DFT results

Formula & Case & Functional & Length of the new Ge-N bond in the product [Å] \\
\hline
Ge(100)-(2×1):H with one H per dimer atom & reaction Ge-H* + SiMe3(NMe2) → Ge-NMe2* + SiHMe3 (SiMe3(NMe2) = (dimethylamino)trimethylsilane), 1.28 nm² cell & r²SCAN+rVV10 & 1.86 \\